Calculated properties

At the PET-OMat-S (machine-learned potential) level, Cd1 Pb4 S5 (space group Immm, #71) shows a formation energy of -0.5 eV atom⁻¹.
At the PBEsol level, Al3 Fe1 Sc4 (space group P4/mmm, #123) (biaxially strained by +1.6% in the (001) plane) (remark: doubtful) shows a total energy per atom referenced to zero strain of 3.146 meV/atom.
At the r²SCAN level, Al3 O7 V1 (space group R3m, #160) shows a volume of 11 Å3/atom.
At the HSE06 level, Br1 Cl2 Li2 Rb1 (space group Immm, #71) (uniaxially strained by -1.6% along [010]) shows a unit-cell edge length a of 4.273 Å, a unit-cell edge length b of 5.323 Å, a lattice constant c of 13.05 Å, a crystallographic density Dx of 2.798 g cm⁻³, a mean nearest-neighbor separation of 2.620 Å and a shortest Rb nearest-neighbour distance of 3.413 Å.